First-principles data

With HSE06, we obtain for BaCaBe4N4 in No. 66 a computed band gap of 2.90 eV.

Calculations on RuSbO4 in No. 109 with r2SCAN yield a computed band gap of 0.39 eV.

Calculations on Ba2Eu2P2O in No. 139 with r²SCAN+rVV10 yield a computed band gap of 0.00 eV.

With r²SCANh, we obtain for Li2SrTiO4 in I4mm a computed band gap of 3.37 eV.

With HSEsol, we obtain for RbAgHgTe2 in P2/m a computed band gap of 0.74 eV.

With evGW0, we obtain for Cs2H17 in No. 143 a computed band gap of 5.86 eV.

With r²SCAN+U+rVV10, we obtain for SrCaFe2O4 in I-42m a computed band gap of 1.68 eV.

Calculations on LaAcAl2O6 in No. 139 with r2SCAN yield a computed band gap of 4.33 eV.